Simulation summary

Compound & Case & Method & Remark & Result \\
\hline
thermal (plasma-free) ALD of Rh on Rh(100), Rh(CH2CHCH2)3 + N2H4 chemistry & doses: 10 Pa for 2 s then 100 Pa for 10 s, with 5 s purges & a mean-field microkinetic model on rev-vdW-DF2 (worse than guessing on published processes) & this model missed its lab check; the precursor already loosens a ligand as it lands; the model has no sink for the precursor's carbon, so any that stays limits growth; saturation is unsure, as dense layers rebuild the surface; self-limited growth, with solid C favoured & net number of Rh atoms deposited per unit area per cycle at 400 °C 0.49 atoms/nm² \\
gas-phase reaction Hf(MeCp)2(CH3)2 + Si(OH)(CH3)(OSiH3)2 → Hf(OSi(CH3)(OSiH3)2)(MeCp)2(CH3) + CH4 & second reactant: a molecular model of a silanol beside a methyl; surface modeled: a low-k organosilicate & transition-state theory with Eckart tunneling on r2SCAN-D4//ωB97X-D3(BJ) & not checked against measurements; overstated, as the saddle lies below the reactants & log₁₀[k∞(100 °C)/(cm³ molec⁻¹ s⁻¹)] -18.4; log₁₀[k∞(200 °C)/(cm³ molec⁻¹ s⁻¹)] -18.5; log₁₀[k∞(300 °C)/(cm³ molec⁻¹ s⁻¹)] -18.5; log₁₀[k∞(400 °C)/(cm³ molec⁻¹ s⁻¹)] -18.5 \\
NH2/NH-terminated β-Si3N4(0001) (6.0 and 6.0 nm⁻², respectively) & reaction N-H* + As(NMe2)3 → N-As(NMe2)2* + HNMe2 (first ligand exchange), simulation cell of area 1.50 nm² & r2SCAN+rVV10 & charges from the smooth valence density & net charge on the reacting H atom from Bader analysis of the transition state 0.52 e; net charge on the reacting As atom from Bader analysis of the transition state 1.44 e \\
TMG on clean Re(0001) & undissociated, 0.95 molecules/nm² & r2SCAN+rVV10 & at best metastable, as a reacted form is lower in r2SCAN+rVV10 & surface deformation energy 0.20 eV; adsorbate deformation energy 0.65 eV; interaction energy (E_int) of the distorted fragments, adsorbate and surface -2.72 eV; dispersion component of the adsorption energy from the nonlocal correlation functional -0.66 eV \\
SiH3 on Ru(10-15) + 2.4 Me-amd/nm² precoverage & 1.69 nm² cell, Me-amd: N,N'-dimethylacetamidinate & rev-vdW-DF2 & an adsorbed state may be short-lived & net Bader charge of the adsorbate 0.03 e; work function shift upon adsorption 0.05 eV; wavenumber of the stiffest harmonic adsorbate mode 2038 cm⁻¹ \\
SiO2-on-Si3N4 structure & added Sb atom (bonded to 3 N at 2.11 to 2.43 Å and 1 Si at 2.62 Å; 6.5 Å into the amorphous Si3N4 from the interface) at a Si dangling bond (backed by three N) with Sb in place of the Si (charge -2; 6.5 Å into the amorphous Si3N4 from the interface) in a stack & DFT-HSE06 & one small model of the interface; the defect has rebonded away from its first site & IAO partial charge on Sb in the ground state 0.74 e \\
α-cristobalite SiO2(101) with 4.9 Si-H per nm² & surface O atom (bonded to Si, and to O of the adsorbate; 1.3 Å below the adsorbate-free surface's top heavy atom) beside adsorbed atomic O, coverage 0.61 per nm² & r2SCAN on r2SCAN+rVV10 geometries & at best metastable, as a reacted form is lower; a bond of the surface opens; less sure, as electrons probably drifted into a level that the hole pulls down & q_Bader(O) with the core hole (hole charge included) -0.46 e \\
wurtzite CdSe & interstitial Pd & DD-RSH-CAM & a lower state may be missing; this method missed its lab check on levels & emission FWHM at room temperature for electron capture in charge state +1 0.32 eV \\